Computed values

With mBEEF, we obtain for monoclinic AuAl intermetallic [P2₁/m, No. 11] (+1.5% uniaxial strain along [001]) a density of states within about 0.2 eV of the Fermi level of 0.230 states/eV per atom.
Calculations on IrSi [Pm-3m] (on the lattice of CoSi) with MS2 yield a density of states within about 0.2 eV of the Fermi level of 0.917 states/eV per atom and a mean Fermi velocity of 3.978 10⁵ m/s.
Calculations on monoclinic CoNi₅ intermetallic [P2/m, No. 10] with PBEsol yield a net magnetic moment of 0.79 μB per atom.
With PBEsol, we obtain for UCo2Ni2Sn [Imm2] (+2.4% biaxial strain in the (100) plane) a volume of 14.0 Å³ per atom.
Calculations on hexagonal In₂S (indium sulfide) [P6₃/mmc, No. 194] with LDA yield a calculated band gap of 0.00 eV.
With r2SCAN, we obtain for MgHg2Zn2Te5 [C222] a hole mass (harmonic mean over directions) of 0.187 m_e and an energy relative to the I-4m2 order of 0.832 meV/atom.
Calculations on tetragonal Fe₇Pd intermetallic [I4/mmm, No. 139] with PBEsol yield a volume of 11.7 Å³ per atom.
With PBEsol, we obtain for tetragonal RuIrNi₃Al₅ intermetallic [P4mm, No. 99] a density of states within about 0.2 eV of the Fermi level of 0.437 states/eV per atom.
Calculations on tetragonal TaW₆Ti intermetallic [P4/mmm, No. 123] with r2SCAN yield an elastic constant C33 of 424.6 GPa, an elastic constant C44 of 81.82 GPa, a Poisson's ratio (Hill average) of 0.343, a longitudinal speed of sound in a polycrystal of 4.839 km/s, a transverse speed of sound in a polycrystal of 2.367 km/s and an elastic Debye temperature of 314.0 K.
Calculations on rhombohedral Ba₂Rh₂Zn intermetallic [R-3m, No. 166] (+0.8% biaxial strain in the (10-10) plane) with vdW-DF-C09 yield a density of states within about 0.2 eV of the Fermi level of 0.946 states/eV per atom.
With PBEsol, we obtain for scheelite SrWO₄ [I4₁/a, No. 88] (+3% shear strain between [001] and [100]) an energy relative to the unstrained cell of 1.282 meV/atom and a shear stress of 0.923 GPa.
Calculations on corundum-type V2O3 [R-3c] (at 9 GPa) with HSE06 yield a largest spin moment on one atom of 1.893 μB. Experiment gives V2O3 (R-3c) at ambient pressure an ordered moment of 1.2 μB (for V).